Calculated properties

rhombohedral P3Sb in R3, no. 146
functional: HSE
bulk modulus: 36 GPa

monoclinic AgCoLa2 in P2_1/m, no. 11
functional: GGA-PBEsol
bulk modulus: 56 GPa

orthorhombic In4PdSr in Cmcm, no. 63
functional: HSE
bulk modulus: 54 GPa

orthorhombic Cl5CsNiRb in Imm2, no. 44
functional: r²SCAN
bulk modulus: 13 GPa

tetragonal Ge2NbTi2 in P4/mbm, no. 127
functional: GGA-PBEsol
bulk modulus: 159 GPa

monoclinic Ba2CaS4Sr in P2/m, no. 10
functional: PET-MAD-S 1.6 (machine-learned potential)
bulk modulus: 51 GPa

cubic Ba2GaSn6 in Fm-3m, no. 225
functional: GGA-PBEsol
bulk modulus: 37 GPa

In3GaTeSe3 in Pm
functional: MACE-MPA-0+D3(BJ) (machine-learned potential)
bulk modulus: 26 GPa

In6P4SbAs in C222
functional: GFN1-xTB (tight binding)
bulk modulus: 61 GPa

triclinic HgO3V in P-1, no. 2
functional: rev-vdW-DF2
bulk modulus: 40 GPa

orthorhombic GeHf2SiV2 in Cmcm, no. 63
functional: MACE-MPA-0 (machine-learned potential)
bulk modulus: 145 GPa

tetragonal Ga3Ir2Pd in P4/mmm, no. 123
functional: PET-OMat-S (machine-learned potential)
bulk modulus: 177 GPa

orthorhombic Co2Ni2Pd2Si3 in Amm2, no. 38
functional: SevenNet-0 (machine-learned potential)
bulk modulus: 195 GPa

cubic BPd6Zn2 in Fm-3m, no. 225
functional: PET-MAD-S 1.6 (machine-learned potential)
bulk modulus: 149 GPa

orthorhombic IrPTe in Pmn2_1, no. 31
functional: SevenNet-l3i5 (machine-learned potential)
bulk modulus: 128 GPa

cubic Ba3S5Si in P-43m, no. 215
functional: SevenNet-0+D3(BJ) (machine-learned potential)
bulk modulus: 40 GPa

rhombohedral CoF6MgNa2 in R3, no. 146
functional: HSE
bulk modulus: 75 GPa

orthorhombic Co2LaNSi in Cmcm, no. 63
functional: MACE-MPA-0 (machine-learned potential)
bulk modulus: 131 GPa

monoclinic CoMn2Ni9Pd3 in Cm, no. 8
functional: PET-OMat-S (machine-learned potential)
bulk modulus: 172 GPa

orthorhombic AuCu5La2 in Amm2, no. 38
functional: r²SCAN
bulk modulus: 78 GPa

Zr3Ti3CoSe2 in P-62m
functional: HSE
bulk modulus: 144 GPa

orthorhombic Al5AsSb4 in Imm2, no. 44
functional: GGA-PBEsol
bulk modulus: 57 GPa

MoGeSi in P4/mmm
functional: GGA-PBEsol
bulk modulus: 199 GPa

orthorhombic CdHg4S3SeTe in C222, no. 21
functional: Stillinger-Weber (force field)
bulk modulus: 57 GPa

rhombohedral BiLiO6Zr2 in R3, no. 146
functional: MACE-MPA-0 (machine-learned potential)
bulk modulus: 82 GPa

cubic Hf6N2TiZr in Fm-3m, no. 225
functional: SevenNet-0 (machine-learned potential)
bulk modulus: 185 GPa

orthorhombic Pb5RuSn3 in Amm2, no. 38
functional: r²SCAN
bulk modulus: 49 GPa

triclinic BC3Sc4Ta2 in P1, no. 1
functional: r²SCAN
bulk modulus: 136 GPa

triclinic Mo2RuTe4 in P-1, no. 2
functional: GGA-PBEsol
bulk modulus: 45 GPa

monoclinic CdLi2SeSiTe3 in Cm, no. 8
functional: HSE
bulk modulus: 31 GPa

monoclinic CsK3Mg2Pb2 in Pm, no. 6
functional: PET-OMat-S (machine-learned potential)
bulk modulus: 10 GPa

TaV2Ru in F-43m
functional: GGA-PBEsol
bulk modulus: 242 GPa